Simulation summary

ordered Ge0.5Si0.5O2 [#65] by revPBE0 → theoretical minimum vertical band gap 6.059 eV
RbAgS [P-6m2] by LDA (remark: doubtful: the gap is so narrow that the bands may be crossed or inverted) → theoretical minimum vertical band gap 0.256 eV
MgZn5S3Se3 [P3m1], +2.4% biaxial strain in the (0001) plane by DD-RSH-CAM → theoretical minimum vertical band gap 3.362 eV
AgSnGaF6 [#143], +1.5% biaxial strain in the (0001) plane by RS-DDH → theoretical minimum vertical band gap 6.591 eV